Q: What does MACE-MPA-0 (machine-learned potential) give for Ba2Pb2As2O (I4/mmm, no. 139) (in the unit cell of Ba2Ca2As2O) (remark: without LO-TO splitting)?
A: The highest Γ-point phonon frequency is 198 cm^-1.